Within scalar-relativistic MP2, an isolated pair of neutral B and Kr atoms (lowest electronic state found, head-on collision, by centre-of-mass energy) (remark: not checked against measurements) is found to have an apsis of the collision at 1000 eV of 0.3647 angstrom and an apsis of the collision at 3000 eV of 0.2177 angstrom.

an isolated pair of neutral Ne and La atoms (lowest electronic state found, head-on collision, by centre-of-mass energy) was studied in scalar-relativistic Hartree-Fock (remark: not checked against measurements), where its apsis of the collision at 1000 eV equals 0.510 angstrom and its apsis of the collision at 3000 eV equals 0.3408 angstrom.

an isolated Fe⁰–Cs⁰ atom pair (head-on impact, CM-frame energies, lowest electronic state obtained) was studied in scalar-relativistic PBE0 (remark: not checked against measurements), where its apsis of the collision at 1 eV equals 2.181 angstrom, its apsis of the collision at 3 eV equals 1.935 angstrom, its apsis of the collision at 10 eV equals 1.640 angstrom, its apsis of the collision at 30 eV equals 1.378 angstrom, its apsis of the collision at 100 eV equals 1.098 angstrom and its apsis of the collision at 300 eV equals 0.865 angstrom.

Within scalar-relativistic MP2, an isolated Cr⁰–Zn⁰ atom pair (head-on impact, CM-frame energies, lowest electronic state obtained) (remark: not checked against measurements) is found to have an apsis of the collision at 3000 eV of 0.370 angstrom.

an isolated Sr⁰–Cd⁰ atom pair (head-on impact, CM-frame energies, lowest electronic state obtained) was studied in scalar-relativistic CCSD(T) (remark: not checked against measurements), where its apsis of the collision at 1 eV equals 2.752 angstrom, its apsis of the collision at 3 eV equals 2.353 angstrom, its apsis of the collision at 10 eV equals 1.879 angstrom, its apsis of the collision at 100 eV equals 1.182 angstrom, its apsis of the collision at 300 eV equals 0.927 angstrom and its apsis of the collision at 1000 eV equals 0.684 angstrom.

an isolated Ba⁰–W⁰ atom pair (head-on impact, CM-frame energies, lowest electronic state obtained) was studied in scalar-relativistic Hartree-Fock (remark: not checked against measurements; lacks spin-orbit coupling, which matters here), where its apsis of the collision at 3 eV equals 2.318 angstrom, its apsis of the collision at 10 eV equals 1.899 angstrom, its apsis of the collision at 30 eV equals 1.598 angstrom and its apsis of the collision at 100 eV equals 1.290 angstrom.

an isolated Na⁰–Tc⁰ atom pair (head-on impact, CM-frame energies, lowest electronic state obtained) was studied in scalar-relativistic Hartree-Fock (remark: not checked against measurements), where its apsis of the collision at 3000 eV equals 0.3223 angstrom.

Within scalar-relativistic PBE0, an isolated Ne⁰–Cl⁰ atom pair (head-on impact, CM-frame energies, lowest electronic state obtained) (remark: not checked against measurements) is found to have an apsis of the collision at 1000 eV of 0.3669 angstrom and an apsis of the collision at 3000 eV of 0.225 angstrom.

an isolated Pd⁰–Sn⁰ atom pair (head-on impact, CM-frame energies, lowest electronic state obtained) was studied in scalar-relativistic LDA (remark: not checked against measurements), where its apsis of the collision at 1 eV equals 1.849 angstrom, its apsis of the collision at 3 eV equals 1.787 angstrom, its apsis of the collision at 10 eV equals 1.652 angstrom, its apsis of the collision at 30 eV equals 1.465 angstrom, its apsis of the collision at 100 eV equals 1.212 angstrom and its apsis of the collision at 300 eV equals 0.961 angstrom.

an isolated Rb⁰–Te⁰ atom pair (head-on impact, CM-frame energies, lowest electronic state obtained) was studied in scalar-relativistic PBE0 (remark: not checked against measurements), where its apsis of the collision at 1000 eV equals 0.695 angstrom and its apsis of the collision at 3000 eV equals 0.4873 angstrom.

Within scalar-relativistic CCSD(T), an isolated Rb⁰–W⁰ atom pair (head-on impact, CM-frame energies, lowest electronic state obtained) (remark: not checked against measurements; lacks spin-orbit coupling, which matters here) is found to have an apsis of the collision at 3 eV of 2.059 angstrom, an apsis of the collision at 10 eV of 1.769 angstrom, an apsis of the collision at 30 eV of 1.491 angstrom and an apsis of the collision at 100 eV of 1.191 angstrom.

Within scalar-relativistic r2SCAN, an isolated Al⁰–Ru⁰ atom pair (head-on impact, CM-frame energies, lowest electronic state obtained) (remark: not checked against measurements) is found to have an apsis of the collision at 1000 eV of 0.515 angstrom and an apsis of the collision at 3000 eV of 0.3449 angstrom.

Within scalar-relativistic MP2, an isolated Be⁰–Os⁰ atom pair (head-on impact, CM-frame energies, lowest electronic state obtained) (remark: not checked against measurements) is found to have an apsis of the collision at 300 eV of 0.580 angstrom, an apsis of the collision at 1000 eV of 0.3888 angstrom and an apsis of the collision at 3000 eV of 0.2491 angstrom.

Within scalar-relativistic CCSD(T), an isolated Pt⁰–Hg⁰ atom pair (head-on impact, CM-frame energies, lowest electronic state obtained) (remark: not checked against measurements) is found to have an apsis of the collision at 300 eV of 1.043 angstrom.

an isolated Xe⁰–Ir⁰ atom pair (head-on impact, CM-frame energies, lowest electronic state obtained) was studied in scalar-relativistic CCSD(T) (remark: not checked against measurements), where its apsis of the collision at 300 eV equals 1.029 angstrom, its apsis of the collision at 1000 eV equals 0.769 angstrom and its apsis of the collision at 3000 eV equals 0.566 angstrom.

an isolated Ca⁰–I⁰ atom pair (head-on impact, CM-frame energies, lowest electronic state obtained) was studied in scalar-relativistic r2SCAN (remark: not checked against measurements), where its apsis of the collision at 1000 eV equals 0.608 angstrom and its apsis of the collision at 3000 eV equals 0.4168 angstrom.

Within scalar-relativistic r2SCAN, an isolated Si⁰–S⁰ atom pair (head-on impact, CM-frame energies, lowest electronic state obtained) (remark: not checked against measurements) is found to have an apsis of the collision at 1000 eV of 0.4157 angstrom and an apsis of the collision at 3000 eV of 0.2506 angstrom.

an isolated Cl⁰–Pt⁰ atom pair (head-on impact, CM-frame energies, lowest electronic state obtained) was studied in scalar-relativistic LDA (remark: not checked against measurements; lacks spin-orbit coupling, which matters here), where its apsis of the collision at 1 eV equals 1.626 angstrom, its apsis of the collision at 3 eV equals 1.575 angstrom, its apsis of the collision at 10 eV equals 1.458 angstrom, its apsis of the collision at 30 eV equals 1.286 angstrom and its apsis of the collision at 100 eV equals 1.052 angstrom.

Within scalar-relativistic ωB97M-V, an isolated Mg⁰–Ag⁰ atom pair (head-on impact, CM-frame energies, lowest electronic state obtained) (remark: not checked against measurements) is found to have an apsis of the collision at 1000 eV of 0.514 angstrom and an apsis of the collision at 3000 eV of 0.3438 angstrom.

the Ar + Ar system (two neutral atoms in free space) (head-on impact, CM-frame energies, lowest electronic state obtained) was studied in scalar-relativistic CCSD(T) (remark: the same calculation in r2SCAN missed its lab check on noble gases' repulsion below 80 eV), where its apsis of the collision at 1 eV equals 2.428 angstrom, its apsis of the collision at 3 eV equals 2.121 angstrom, its apsis of the collision at 10 eV equals 1.754 angstrom, its apsis of the collision at 30 eV equals 1.373 angstrom, its apsis of the collision at 300 eV equals 0.718 angstrom and its apsis of the collision at 1000 eV equals 0.4557 angstrom.

an isolated Fe⁰–Ge⁰ atom pair (head-on impact, CM-frame energies, lowest electronic state obtained) was studied in scalar-relativistic r2SCAN (remark: not checked against measurements), where its apsis of the collision at 1 eV equals 1.697 angstrom, its apsis of the collision at 3 eV equals 1.614 angstrom, its apsis of the collision at 10 eV equals 1.444 angstrom, its apsis of the collision at 30 eV equals 1.239 angstrom, its apsis of the collision at 100 eV equals 0.993 angstrom and its apsis of the collision at 300 eV equals 0.770 angstrom.

Within scalar-relativistic ωB97M-V, an isolated O⁰–Te⁰ atom pair (head-on impact, CM-frame energies, lowest electronic state obtained) (remark: not checked against measurements) is found to have an apsis of the collision at 1000 eV of 0.4727 angstrom and an apsis of the collision at 3000 eV of 0.3053 angstrom.

an isolated Na⁰–Mo⁰ atom pair (head-on impact, CM-frame energies, lowest electronic state obtained) was studied in scalar-relativistic CCSD(T) (remark: not checked against measurements), where its apsis of the collision at 10 eV equals 1.557 angstrom, its apsis of the collision at 30 eV equals 1.265 angstrom, its apsis of the collision at 100 eV equals 0.956 angstrom, its apsis of the collision at 300 eV equals 0.700 angstrom, its apsis of the collision at 1000 eV equals 0.489 angstrom and its apsis of the collision at 3000 eV equals 0.3199 angstrom.

an isolated pair of neutral Ca and Sb atoms (lowest electronic state found, head-on collision, by centre-of-mass energy) was studied in scalar-relativistic LDA (remark: not checked against measurements), where its apsis of the collision at 1 eV equals 2.084 angstrom, its apsis of the collision at 3 eV equals 1.946 angstrom, its apsis of the collision at 10 eV equals 1.707 angstrom, its apsis of the collision at 30 eV equals 1.439 angstrom, its apsis of the collision at 100 eV equals 1.133 angstrom and its apsis of the collision at 300 eV equals 0.851 angstrom.

an isolated Kr⁰–Nb⁰ atom pair (head-on impact, CM-frame energies, lowest electronic state obtained) was studied in scalar-relativistic ωB97M-V (remark: not checked against measurements), where its apsis of the collision at 1 eV equals 2.295 angstrom, its apsis of the collision at 3 eV equals 2.063 angstrom, its apsis of the collision at 10 eV equals 1.771 angstrom, its apsis of the collision at 30 eV equals 1.480 angstrom, its apsis of the collision at 100 eV equals 1.169 angstrom and its apsis of the collision at 300 eV equals 0.897 angstrom.

Within scalar-relativistic Hartree-Fock, an isolated Ni⁰–Tl⁰ atom pair (head-on impact, CM-frame energies, lowest electronic state obtained) (remark: not checked against measurements) is found to have an apsis of the collision at 300 eV of 0.899 angstrom, an apsis of the collision at 1000 eV of 0.665 angstrom and an apsis of the collision at 3000 eV of 0.4885 angstrom.

an isolated Zn⁰–Bi⁰ atom pair (head-on impact, CM-frame energies, lowest electronic state obtained) was studied in scalar-relativistic MP2 (remark: not checked against measurements; lacks spin-orbit coupling, which matters here), where its apsis of the collision at 1 eV equals 2.203 angstrom, its apsis of the collision at 3 eV equals 1.949 angstrom, its apsis of the collision at 10 eV equals 1.683 angstrom, its apsis of the collision at 30 eV equals 1.431 angstrom and its apsis of the collision at 100 eV equals 1.160 angstrom.

Within scalar-relativistic r2SCAN, an isolated pair of neutral Pd and Ag atoms (lowest electronic state found, head-on collision, by centre-of-mass energy) (remark: not checked against measurements) is found to have an apsis of the collision at 1000 eV of 0.701 angstrom and an apsis of the collision at 3000 eV of 0.505 angstrom.

an isolated Si⁰–Re⁰ atom pair (head-on impact, CM-frame energies, lowest electronic state obtained) was studied in scalar-relativistic CCSD(T) (remark: not checked against measurements), where its apsis of the collision at 300 eV equals 0.800 angstrom.

an isolated pair of neutral Co and Ir atoms (lowest electronic state found, head-on collision, by centre-of-mass energy) was studied in scalar-relativistic PBE0 (remark: not checked against measurements), where its apsis of the collision at 300 eV equals 0.856 angstrom, its apsis of the collision at 1000 eV equals 0.648 angstrom and its apsis of the collision at 3000 eV equals 0.4732 angstrom.

Within scalar-relativistic CCSD(T), an isolated pair of neutral Zr and Ba atoms (lowest electronic state found, head-on collision, by centre-of-mass energy) (remark: not checked against measurements) is found to have an apsis of the collision at 3 eV of 2.094 angstrom, an apsis of the collision at 10 eV of 1.852 angstrom, an apsis of the collision at 30 eV of 1.581 angstrom, an apsis of the collision at 100 eV of 1.269 angstrom, an apsis of the collision at 300 eV of 0.982 angstrom and an apsis of the collision at 1000 eV of 0.710 angstrom.

Within scalar-relativistic CCSD(T), an isolated Ge⁰–Kr⁰ atom pair (head-on impact, CM-frame energies, lowest electronic state obtained) (remark: not checked against measurements) is found to have an apsis of the collision at 1 eV of 2.291 angstrom, an apsis of the collision at 3 eV of 2.010 angstrom, an apsis of the collision at 10 eV of 1.688 angstrom, an apsis of the collision at 30 eV of 1.397 angstrom, an apsis of the collision at 100 eV of 1.083 angstrom and an apsis of the collision at 300 eV of 0.827 angstrom.